crystal  symmetry  case  functional  remark  result
gaseous RuCl(CO)3  -  name: tricarbonylchlororuthenium  r2SCAN-D4//ωB97X-D3(BJ)  not checked against measurements  vertical ionization energy 9.14 eV; adiabatic ionization energy 7.95 eV; vertical electron affinity 2.55 eV; adiabatic electron affinity 2.98 eV; anion vertical detachment energy 3.66 eV
amorphous SiO2 with 1.4 free OH per nm²  -  etch step (*O)3Si(OH) + H2O(g) → (*O)2Si(OH)2 + *OH (H2O breaking the Si-O back bond), at the Si that starts bonded to O at 1.62, O at 1.64, O at 1.64 and O at 1.66 Å, whose 1.66 Å bond breaks, 1.45 nm² cell  r2SCAN+rVV10  one patch of a glass that a learned potential made; one site of one small amorphous model; other bonds change too; the surface is metastable, as it has a lower form  zero-point correction to the activation barrier (from the adsorbed state) -0.02 eV; zero-point correction to the transition-state energy (relative to the separated reactants) 0.13 eV; zero-point correction to the reaction energy (from the separated reactants to the product) 0.12 eV
BC on Ir(111)  -  -  rev-vdW-DF2  -  shortest bond from adsorbate B to surface Ir 2.05 Å; shortest bond from adsorbate C to surface Ir 1.97 Å; B-C bond length within the adsorbate 1.53 Å
gaseous AlCl2(dmae)⁺  -  doublet, cation of: dichloro(2-dimethylaminoethoxo)aluminium  ωB97X-D3(BJ)  -  zero-point energy 4.053 eV
the second transition state in the aqueous cleavage of the Si-N bond of Si(OPO(OH)2)(OH)2-NHSiH3 (a cluster model of nitride in phosphoric acid) by F⁻  -  3 further explicit waters, etchant at 1 mol/L, associative path; at this point: 2 H transfers  B3LYP-D4/C-PCM  -  Si-N distance (bond to the leaving group) 1.804 Å; magnitude of the imaginary frequency 955 cm-1
gas-phase reaction SiMe3Et → SiHMe3 + C2H4  -  -  CCSD(T)//PBE0-D3(BJ)  not checked against measurements  activation enthalpy at 298 K (one step) 380.8 kJ/mol
oxidation of the Si-Si bond in the silicon cluster model Si(SiH3)2(OH)-SiH3 by H2O2 in aqueous solution  -  2 more waters included explicitly, 1 mol dm⁻³ etchant, oxidation proceeds stepwise  PBE0-D3(BJ)/SMD//B3LYP-D4  this method missed its lab check  Gibbs energy of the reactant complex relative to the separated reactants (25 °C) 14.8 kJ/mol; Gibbs energy of the intermediate relative to the separated reactants (adduct, 25 °C) 87.2 kJ/mol; Gibbs energy of the second transition state relative to the separated reactants (Si-O forms, Si-Si breaks, O-O breaks and H transfer, 25 °C) 95.8 kJ/mol; Gibbs energy of the product complex relative to the separated reactants (25 °C) -483.5 kJ/mol
gas-phase reaction RuO4 → RuO3 + O  -  -  a collision-limit estimate on r2SCAN-D4//PBE0-D3(BJ) with Lindemann falloff  not checked against measurements; the products need a change of spin  log10 of an upper bound on the rate constant in s⁻¹ (300 °C, in 100 Pa of N2) -25.0
amorphous oxide with a metal composition of In:Ga:Zn = 3:1:1  -  O atom (bonded to 4 In; 2.92 Å from the defect) at interstitial H (charge -1; as a hydroxyl; nearest metals Zn at 2.5 Å, Ga at 2.5 Å, Zn at 2.5 Å, In at 2.6 Å and In at 2.8 Å)  r²SCAN  such values missed their lab check; a learned potential made the glass; it may ionize in a larger cell; metals trap two of the electrons, and in HSE06 such forms are almost never as stable as charge +1; includes a lasting rearrangement of the glass  quadrupole coupling C_Q of ¹⁷O 3.96 MHz; field-gradient asymmetry η 0.45
CH2CH2OH(a) → CHCH2OH(a) + H(a) on the Ru(0001) facet  -  -  rev-vdW-DF2  not checked against measurements  reaction energy (each species adsorbed separately) -0.27 eV
wurtzite GaN  P63mc  vacancy of Ga next to a vacancy of N, charge +2, spin 1, about Cs symmetry, nucleus: N with 3 Ga at 1.87 to 1.89 Å, 3.39 Å from the atom with the most spin  HSE  -  principal ¹⁴N hyperfine value (smallest in size) 7.19 MHz; principal ¹⁴N hyperfine value (middle in size) 7.64 MHz; principal ¹⁴N hyperfine value (largest in size) 17.8 MHz; core-polarization part of the isotropic ¹⁴N hyperfine coupling -3.62 MHz
a free-standing (101) film of 6 cation layers cut from tetragonal (P42/nmc) ZrO2  -  indexed on a 3.6 × 3.6 × 5.2 Å cell, bare, doped with 2 La for Zr and 1 O vacancy per 45 Å² cell, dopants in the middle layers  PBEsol on r2SCAN+rVV10 geometries  not checked against measurements; the doped film is only metastable  solution energy (taking up hexagonal La2O3 and giving off monoclinic ZrO2) -0.023 eV per La; magnitude of the change on doping in the vacuum-level step 0.44 eV
bare α-Al2O3(0001)  -  C atom (bonded to 2 H, C and Ga; one of 2 alike) of intact adsorbed GaEt3, coverage 0.73 per nm²  r2SCAN on r2SCAN+rVV10 geometries  at best metastable, as a reacted form is lower  Bader charge of C (ground state) -0.35 e; Bader charge of C (with the core hole, counting its charge) -1.17 e; adsorbate's gain of Bader electrons with the core hole (which overstates the charge transfer) 0.13
the gas-phase reaction GaEt3(NH3) → GaEt3 + NH3  -  -  ωB97M-V//PBE0-D3(BJ)  this method missed its lab check  bond dissociation enthalpy at 298 K 66.4 kJ/mol; Gibbs energy of reaction at 298 K and 1 bar 26 kJ/mol; Gibbs energy of reaction at 500 K and 1 bar -1 kJ/mol; Gibbs energy of reaction at 700 K and 1 bar -28 kJ/mol
w-Al0.75Sc0.25N with 6.25% O on the anion sublattice and 2.08% compensating vacancies on the cation sublattice  -  (0001) thin film under -3% biaxial strain, one quasirandom Al35Sc12N45O3 supercell, monodomain state  GGA-PBEsol  not checked against measurements  elastic constant C11 325 GPa; elastic constant C12 167 GPa; elastic constant C13 125 GPa; elastic constant C33 302 GPa; elastic constant C44 74 GPa
a 3-atom Co cluster on Pt(111)  -  lowest flat-lying form  r2SCAN+rVV10  includes a change of the slab's own moment  shortest Co-Co distance within the cluster 2.50 Å; shortest distance to a surface Pt atom 2.46 Å; net Bader charge on the cluster 1.36 e; net Hirshfeld spin moment on the cluster 6.9 μB; adhesion energy against the free cluster frozen in this shape (positive if bound) 8.91 eV